First-principles data

Sn substituting for W at the (112)[1-10] symmetric tilt grain boundary in C11b WSi2, most stable site, one solute atom per 0.82 nm²
functional: r2SCAN meta-GGA
shortest Sn-Si distance from the solute: 2.67 Å
shortest Sn-W distance from the solute: 3.39 Å
Voronoi polyhedral volume of the Sn solute atom: 17.9 Å3